Computed values

1. CuSnO$_{2}$, sheet, uniaxial strain of +1.5% in the sheet plane, transverse to the shortest primitive vector: DFT-PBE (remark: doubtful) work function Φ 5.20 eV
2. LuKS$_{2}$ (R-3m, #166), (10-10) plane strained biaxially by +3%, remaining dimensions unchanged: DFT (r2SCAN) total (electronic + ionic) dielectric constant 12.2